Computed values

α-cristobalite SiO2(101) slab bearing 4.9 single silanols (≡Si-OH) per square nanometer of surface, band of the O-H stretch of weakly hydrogen-bonded OH bonded to Hf (one mode per cell) at the reacting site after the step O-Hf(C5H5)(NMe2)(OH)* + H2O → O-Hf(C5H5)(OH)2* + HNMe2 (earlier: HfCp(NMe2)3 binds at O-H and loses NMe2 as HNMe2, then H2O replaces the grafted group's NMe2 with OH, releasing HNMe2), 1.6 nm² per periodic cell by r2SCAN+rVV10 (remark: such values missed their lab check in r2SCAN+rVV10; the product may have lower forms) => harmonic wavenumber 3707 cm-1, harmonic wavenumber with D in place of H 2698 cm-1
β-Si3N4(0001) with 6.0 NH2 and 6.0 NH per nm², band of the rock of NH2 bonded to Si (one mode per cell) at the reacting site before the step N-HfCl2(NH2)* + NH3 → N-HfCl(NH2)2* + HCl (earlier: HfCl4 binds at N-H and loses Cl as HCl, then NH3 replaces the grafted group's Cl with NH2, releasing HCl), 1.5 nm² cell by GGA-PBEsol (remark: such values missed their lab check in r2SCAN+rVV10; less sure, as it couples to atoms that were held) => harmonic wavenumber 891 cm-1